Simulation summary

Compound  Space group  Functional  Result
C₇H₁₃N₃O₃  P1̄  r²SCAN+rVV10  mean Bader charge on carbon atoms 0.79 e; mean Bader charge on hydrogen atoms 0.17 e; mean Bader charge on oxygen atoms -1.28 e; mean Bader charge on nitrogen atoms -1.29 e
AlAuAgMn  F4̄3m  DFT-r2SCAN  mean Bader charge on manganese atoms 0.87 e; mean Bader charge on silver atoms -0.66 e; mean Bader charge on gold atoms -1.70 e; mean Bader charge on aluminum atoms 1.49 e